Compound & Space group & Theory & Remark & Energy relative to the composition-weighted average of Si5C7 and Ge5C7 in their Cm forms [meV atom⁻¹] \\
\hline
Si2Ge3C7 & Cm & LDA & doubtful: it includes the strain energy of another functional's geometry & 25.88 \\